Calculated properties

amorphous HfO2 with 6.7 OH per 100 Å² of surface, reaction O-H* + HfCl4 → O-HfCl3* + HCl at a full inhibitor layer of 1-hexyne (bound by BuCCH + OH* → C6H9* + H2O; 5.0 per nm²), less one molecule per cell,, 10 Pa gas pressure, 1.19 nm² cell
functional: transition-state theory on ωB97M-V//r2SCAN+rVV10
remark: not checked against measurements; from a constrained structure, not a true saddle; one patch of a glass that a learned potential made; the true top may be higher; with estimated vibrations
Arrhenius parameter Ea for the rate constant from the adsorbed state at 250 °C: 0.05 eV
log10[k(250 °C)/s⁻¹] for the adsorbed precursor state reacting: 10.9
log10 of the reaction probability at 250 °C: -0.3

clean (100) surface of TiN, reaction Ru(tmm)(CO)3 → Ru(tmm)(CO)2* + CO* (Ru(tmm)(CO)3 = tricarbonyl(trimethylenemethane)ruthenium) at a full inhibitor layer of methanesulfonic acid (bound by MeSO3H → CH3SO3* + ½ H2; 5.6 per nm²), less one molecule per cell,, 10 Pa gas pressure, 1.78 nm² cell
functional: transition-state theory on optB88-vdW//r2SCAN+rVV10
remark: not checked against measurements; its electronic state is in doubt; with estimated vibrations
Arrhenius parameter Ea for the rate constant from the adsorbed state at 250 °C: 1.75 eV
log10[k(250 °C)/s⁻¹] for the adsorbed precursor state reacting: -5.5
lg(k_rev/s⁻¹), T = 250 °C: 2.9
log10 of the forward rate per site in s⁻¹ at 250 °C, ignoring the reverse reaction: -10.7